Simulation summary

At the r²SCAN+rVV10//rev-vdW-DF2 level, the bond scission of adsorbed AlCl3 that gives AlCl2* and Cl* on rhodium (211) (remark: this method puts whole depositions too far uphill; the slab's lower magnetic state isn't used) shows a reaction energy relative to isolated adsorbed species, without coadsorbate interactions of -0.47 eV.
According to HSE06 hybrid DFT, SH-for-Se substitution in a suspended 2H-WSe2 monolayer (remark: such sites, shapes and spins missed their lab check) has a net spin magnetic moment (q = +1) of 0.0 μ_B and a net spin magnetic moment (q = 0) of 1 μ_B.
According to ωB97M-V//ωB97X-D3(BJ), the gas-phase dissociation RhCp(chd)⁺ → RhCp + chd⁺ (chd: 1,3-cyclohexadiene) (remark: not checked against measurements) has a 0 K dissociation energy of 4.41 eV.
According to B3LYP-D4/C-PCM, the aqueous cleavage of the Si-N bond of Si(OH)3-NHSiH3 (a cluster model of silicon nitride) by water (helped by NH4⁺) (with 3 extra explicit water molecules and 1 M etchant, via an associative route) (remark: this method missed its lab check; ωB97M-V's Si-N barriers are far below those from measured etch rates) has a rise in G at 25 °C evaluated between the same two points as the ωB97M-V barrier of 74.3 kJ/mol.
At the transition-state theory on HSE06-D3(BJ)//r²SCAN+rVV10 level, the reaction [C2H3O2]* + Ru(C6H6)(chd) → [C2H3O2]Ru(C6H6)* + chd (Ru(C6H6)(chd) = (benzene)(1,3-cyclohexadiene)ruthenium) at a full inhibitor layer of acetic acid (bound by AcOH + NH2* → C2H3O2* + NH3; 4.3 per nm²), less one molecule per cell, on amorphous Si3N4 film surface with NH2 and NH site densities of 4.3 and 4.3 nm⁻², respectively (surface cell area 1.16 nm², p = 10 Pa) (remark: not checked against measurements; from a constrained structure, not a true saddle; its edge-sharing tetrahedra may be unusually reactive; one patch of a glass that a learned potential made; the slab has a lower form; the true top may be higher; with estimated vibrations) shows a log10 of the rate constant from the adsorbed state in s⁻¹ at 250 °C of -15.9.
At the r²SCAN-D4//ωB97X-D3(BJ) level, the formation of IrH2(SiHCl2)(CO)3 from IrH(CO)3 and SiH2Cl2 by gas-phase oxidative addition (remark: the same calculation in ωB97M-V missed its lab check on transition metals' reaction enthalpies) shows an enthalpy of reaction at 298 K of -127.0 kJ/mol.
According to ωB97M-V/C-PCM//B3LYP-D4 with no outer waters, the displacement of one H2O from [Co(H2O)6]²⁺(aq) by SO4²⁻(aq) to form [Co(SO4)(H2O)5](aq) (ligand, in any protonation state: sulfate) (remark: the same calculation in ωB97M-V/SMD missed its lab check) has a log K for binding at 25 °C of 16.4.
According to r2SCAN meta-GGA, a Zn atom (bonded to 4 O at 1.87 to 2.10 Å) in amorphous indium zinc oxide with an atomic In:Zn ratio of 1:3 (no defects, quench #2) (remark: such values missed their lab check; a learned potential made the glass) has a ⁶⁷Zn quadrupole coupling constant (C_Q) of -26.3 MHz and an electric field gradient asymmetry parameter of 0.85.
At the CCSD(T)//ωB97X-D3(BJ) level, gaseous Hf(NMe2)(OH)2 (name: (dimethylamido)dihydroxohafnium) (remark: not checked against measurements) shows a vertical ionization potential of 6.12 eV, an adiabatic ionisation energy of 5.98 eV, an EA_v of 0.38 eV, an adiabatic electron affinity Eea of 0.47 eV and a negative-ion vertical detachment energy of 0.91 eV.
At the HSE06 on r²SCAN+rVV10 geometries level, ZrO2, polar orthorhombic phase (Pca21) (epitaxially strained to the (001) plane of the polar phase at 0% biaxial strain, in its own lowest-energy orientation) (remark: not checked against measurements) shows an offset of the highest occupied level from that of the polar Pca2_1 film, aligned at the anions of 0.00 eV and a conduction-band-minimum shift from the polar Pca21 film's value, anion-aligned of 0.00 eV.
At the PBE0-D3(BJ)//ωB97X-D3(BJ) level, gaseous SiH4 (name: silane) (remark: not checked against measurements) shows an adiabatic ionization energy (AIE) including structural rearrangement of the cation of 10.78 eV.
At the rev-vdW-DF2 on r²SCAN+rVV10 geometries level, the reaction B-O + HF → B-F + H-O of one molecule with one B-O bond in BSG oxide with a 4:15 B-to-Si atomic ratio (simulation cell Si30B8O72) (mean from a sample of 3 typical bonds) (remark: the same calculation in r2SCAN+rVV10 missed its lab check on reaction energies; the glass is a bond-switching model; at some sites the attacked bond doesn't fully break) shows a reaction energy relative to the gas-phase molecule and the pristine glass (negative = exothermic) of -0.25 eV.
According to DFT (PBEsol), perovskite SrTiO3 with 3 Sr replaced by Ba in a supercell of 4 formula units (lowest arrangement found, (001) film at -2% biaxial strain, space group P4mm) (remark: not checked against measurements; for one orientation of the dopants) has a ΔE_strain relative to the unstrained structure of 28.1 meV per formula unit and an average in-plane stress (tensile positive) of -4.4 GPa.
At the r²SCAN-D4/SMD//B3LYP-D4 level, the aqueous reaction H3FO6Si4 (SMILES F[Si]12O[SiH]3O[SiH](O[SiH](O3)O1)O2) + H2O → H5FO7Si4 (SMILES O[SiH]1O[SiH]2O[SiH](O1)O[Si](O)(F)O2) (1 M undissociated species in pure water, implicit solvent only) (remark: checked against only a few measurements) shows a Gibbs free energy of reaction at 25 °C of -66.3 kJ/mol.
According to rev-vdW-DF2//r²SCAN+rVV10, the reaction [C2H2N3]* + Mo(CO)6 → [C2H2N3]Mo(CO)5* + CO at a full inhibitor layer of 1,2,4-triazole (bound by triazole + OH* → C2H2N3* + H2O; 2.7 per nm²), less one molecule per cell, on amorphous Al2O3 film surface with an areal OH density of 7.2/nm² (1.11 nm² supercell) (remark: not checked against measurements; an unconfirmed saddle; one patch of a glass that a learned potential made; the slab has a lower form) has an ETS − E(separated reactants) of 0.91 eV and a transition-state energy relative to the adsorbed state of 1.38 eV.
At the transition-state theory on optB88-vdW//r²SCAN+rVV10 level, tetrakis(dimethylamido)hafnium adsorbed on a full inhibitor layer of butanal (bound by butanal → C4H7O* + H*; 3.8 per nm²) on clean TiSi2(001) with the C54 structure (surface cell area 1.57 nm², p = 10 Pa) (remark: not checked against measurements; the inhibitors move aside, over an unknown barrier; the slab has a lower form; with estimated vibrations) shows a lg θeq for molecular adsorption at 250 °C, with no reactions considered of -3.6.
At the harmonic transition-state theory on optB88-vdW//rev-vdW-DF2 level, the reaction Mo(N(CH3)2)4* → Mo(CH3NCH2)(N(CH3)2)3* + H* on Mo(110) precovered with 24.0 B per nm² (1.75 nm² cell) (remark: the same calculation in rev-vdW-DF2 missed its lab check on clean surfaces' barriers; the search may have missed a lower arrangement of the layer) shows a log₁₀ of the forward rate constant kf (s⁻¹) at 200 °C of 4.3, a log₁₀ of the forward rate constant kf (s⁻¹) at 300 °C of 5.8, a log₁₀ of the forward rate constant kf (s⁻¹) at 400 °C of 6.9, a log10 of the reverse rate constant in s⁻¹ at 300 °C, per site at unit coverages of -4.4 and a log10 of the reactive sticking probability at 300 °C of 0.0.
According to HSE06 hybrid DFT, Ag on Zn's site in ZnInGaO4 (R3m) has a no-phonon line energy for electron trapping by the defect in charge state +1 of 2.04 eV, a relaxation energy for electron capture in charge state +1 of 0.98 eV, a mean energy of the phonons coupled to electron capture by a center of charge +1 of 68 meV, a lower bound on the Huang–Rhys factor S for electron capture in charge state +1 of 14.5, a classical barrier for nonradiative electron capture in the +1 charge state of 0.28 eV and a PL band maximum ħω_max for radiative capture of a CBM electron in charge state +1 of 1.05 eV.
At the DFT (PBEsol) level, TiO2 in its rutile form ((110) film strained 25% of the way to the lattice of SnO2, space group Ima2, the ideal rutile cell's axes a ≤ b, single domain at 0 K and fixed strain) (remark: the same calculation in r2SCAN+rVV10 missed its lab check; functionals disagree on whether it's polar; the cell is polar, so this may be a frozen ferroelectric's response; undoped rutile TiO2 comes out much too soft) shows a smallest principal static dielectric constant εs,min of 123, an intermediate principal static dielectric constant of 245 and a highest principal value of the static permittivity tensor of 740.
According to B3LYP-D4/C-PCM, the second transition state in the aqueous cleavage of the Ge-O bond of GeF3-OSiH3 (a cluster model of SiGe's oxide) by H3PO4 (3 further explicit waters, etchant at 1 mol/L, associative path; at this point: Ge-O forms) has an internuclear distance of the scissile Ge–O bond to the leaving group of 1.796 Å, an unsigned wavenumber of the imaginary mode of 59 cm-1, a d(Ge–O) of the forming bond of 3.057 Å and a ∠(forming bond, bond to LG) of 72 deg.
At the B3LYP-D4/C-PCM with no outer waters level, aqueous-phase [Zn(C3H4N2)(H2O)5]2+ (octahedral, singlet, ligand bound by 1 ring N, protonated at ring N; ligand, in any protonation state: imidazole) shows a highest harmonic vibrational frequency of 3829 cm-1.
According to LAK on r²SCAN geometries, an O atom (bonded to 2 In and 1 Ga; 3.10 Å from the defect) at interstitial H (charge +1; as a hydroxyl; nearest metals Ga at 2.3 Å, Ga at 2.4 Å, Ga at 2.5 Å, Ga at 2.8 Å and Ga at 3.4 Å) in amorphous indium gallium oxide with an atomic In:Ga ratio of 1:5 (remark: such values missed their lab check; a learned potential made the glass; includes a lasting rearrangement of the glass) has a nuclear quadrupole coupling constant C_Q of ¹⁷O of 3.47 MHz.
At the ωB97M-V//ωB97X-D3(BJ) level, the addition MoO2F2(g) + SiH4(g) → MoH(O)(SiH3O)F2(g) (remark: not checked against measurements) shows an enthalpy of reaction at 298 K of -44.5 kJ/mol, a free enthalpy of reaction ΔrG at 100 °C and 1 bar of 2.6 kJ/mol, a free enthalpy of reaction ΔrG at 200 °C and 1 bar of 16.2 kJ/mol, a free enthalpy of reaction ΔrG at 300 °C and 1 bar of 29.7 kJ/mol and a free enthalpy of reaction ΔrG at 400 °C and 1 bar of 43.2 kJ/mol.
According to scalar-relativistic r²SCAN, a two-atom system of uncharged Mg and Ir in free space (Φ = V/VC, with VC the bare-nucleus Coulomb repulsion, lowest electronic state found) (remark: not checked against measurements; lacks spin-orbit coupling, which matters here) has a screening function at r = 1.5 Å of 0.00126, a screening function at r = 1.6 Å of 0.000821, a screening function at r = 1.8 Å of 0.000218, a screening function at r = 2 Å of -8.96e-05 and a screening function at r = 2.2 Å of -0.000239.